Simulation summary

Within an optimally tuned hybrid with spin-orbit coupling, Mg2As2O7 (No. 14) is found to have a theoretical band gap of 7.07 eV. BiAsO3 (No. 14) was studied in HSE06 hybrid DFT, where its theoretical band gap equals 3.72 eV. The (100) surface of La17GdCu6O36 (C2/m) was studied in r2SCAN+U (remark: may be polar), where its surface energy equals 1.31 J/m². A (0 0 1) slab of Hf16CsSi16Sb8Te8 (No. 12) was studied in r2SCAN+rVV10, where its surface energy equals 0.17 J/m².